Simulation summary

DFT (PBEsol) gives a cadmium dopant on a titanium site in tetragonal PTO in No. 99 (1 out of 8) a substitution energy of 8.8 eV.

r2SCAN0 gives Cd2Si2PAs3 in No. 5 a theoretical band gap of 2.6 eV.

vdW-DF3-opt2 gives a (1 0 0)-oriented intermetallic NbMo surface in No. 129 (6.8 Å thick film) a density of states within about 0.2 eV of the Fermi level of 1.170 states/eV per atom.

MACE-MPA-0+D3(BJ) (machine-learned potential) gives In8P5As3 in No. 8 a formation energy of -0.2 eV per atom.

rMS-RPBEl gives intermetallic ScHfAg in No. 62 (remark: doubtful: it includes the strain energy of another functional's geometry) a formation energy of -0.1 eV per atom.

r2SCAN meta-GGA predicts that an indium dopant on an aluminum site (site 2 of 3) in gallium aluminum phosphide (GaAlP2) in No. 5 (1 out of 9) has a lattice constant a of 5.487 Å, a lattice constant b of 16.47 Å, a lattice constant c of 5.490 Å, a mean distance from the doped site to its 4 nearest neighbours of 2.508 Å and a change in volume per atom of 1.262 %.

PBEsol+DMFT gives Zn substituting for Ni in delta-Al3Ni2 in P-3m1 (1 in 12) a largest lasting moment of a d shell in the paramagnet of 0.032 μB and a largest instantaneous moment of a d shell of 0.937 μB.

r2SCAN meta-GGA gives a (1 0 1)-oriented intermetallic Mg4FeRh5 surface in No. 123 (6.0 Å thick film) a magnetic moment of 0.6 μB per atom.

r2SCAN meta-GGA predicts that the (11-20) surface of CdZn4Se4Te in R3m (6.1 Å film) has a surface energy of 0.3 J/m².

r2SCAN meta-GGA gives intermetallic YPtAl in No. 62 a density of states within about 0.4 eV of the Fermi level of 0.508 states/eV per atom.

r2SCAN meta-GGA predicts that the (1 0 0) surface of indium aluminum nitride (InAl4N5) in No. 82 (10.6 Å thick film) has an ionization energy of 6.0 eV.

r2SCAN+D3(BJ) predicts that intermetallic Y6Cu2ZnAg3 in No. 107 has a density of states within about 0.4 eV of the Fermi level of 0.681 states/eV per atom.

r2SCAN+rVV10 predicts that a bismuth dopant on a selenium site in CoSeBr in No. 2 (1 out of 12) has a net spin moment of the cell of 1 μB and a largest spin moment on one atom of 0.603 μB.

DFT (PBEsol) predicts that a (1 0 0)-oriented intermetallic MgY2Ga2 surface in No. 127 (3.7 Å thick film) has a work function of 3.2 eV.

SevenNet-l3i5 (machine-learned potential) gives a neutral gold-on-platinum antisite in intermetallic PtAu in No. 129 (supercell of 36 atoms, under gold-rich conditions) a formation energy of 0.2 eV.

r2SCAN+SOC predicts that MgZn4S4Se in No. 44 (remark: doubtful: it includes the strain energy of another functional's geometry) has a formation energy of -1.1 eV per atom.